Simulation summary

[r2SCAN meta-GGA] As1 F1 Mg2 (P2_1/m): theoretical energy gap = 0.63 eV
[r2SCAN meta-GGA] calcium thiosilicate (Ca2SiS4) (Pnma): atomic volume = 24.7 Å³/atom